Within HISS, a Ge vacancy near the interface of SiO2 on Si0.5Ge0.5(001) strained to Si (6.2 Å into the Si0.5Ge0.5 from interface 2, at a site bonded to 2 Ge + 2 Si) (remark: one site in one model; not converged with the cell's size; the same calculation in HSE06 missed its lab check) is found to have a 0/-1 trap level above the Si0.5Ge0.5 valence band edge of 0.38 eV and a -1/-2 trap level above the Si0.5Ge0.5 valence band edge of 0.70 eV.